TiNi4 (I4/m) by DFT-PBEsol -> C33 273.9 GPa, C44 114.0 GPa, Poisson's ratio (Voigt–Reuss–Hill average) 0.340, polycrystalline longitudinal sound velocity 6.133 km/s, polycrystalline transverse sound velocity 3.020 km/s, Debye characteristic temperature from elastic data 451.5 K
La3SnSb2 (010) surface (Immm), d_slab = 9.7 Å by HSE12s -> average DOS within approximately ±0.2 eV of the Fermi level 0.502 states/eV per atom
RuIr2Co (P4/mmm), (110) surface, 3.8 Å film by PBEsol+DMFT -> largest paramagnetic-state d-shell local moment at long times 0.915 μ_B, largest instantaneous d-shell magnetic moment 1.679 μ_B, QP mass enhancement 1.630
SrCu7O12 (Im-3), point defect Zn_Cu (4-fold site), 1 out of 14 by PBEsol+DMFT -> largest paramagnetic-state d-shell local moment at long times 0.115 μ_B, largest instantaneous d-shell magnetic moment 0.964 μ_B